CdCl2-type ZnBr2 (R-3m): calculated and measured properties

Cohesive energy: experiment: 162.6 kcal/mol, or 2.35 eV per atom (CdCl2 type) | calculated: r²SCAN 2.36 eV/atom